DFT results

compound & space group & case & theory & formation energy E$_f$ [eV] \\
\hline
LaScPd$_6$ & P4/mmm, tetragonal & neutral missing La atom, 32-atom supercell, elemental reference states & PBEsol & 5.0 \\
Sr$_6$SeTe$_5$ & C2/m, monoclinic & neutral missing Te atom (site 1 of 3), 36-atom supercell, elemental reference states & r²SCAN & 4.6 \\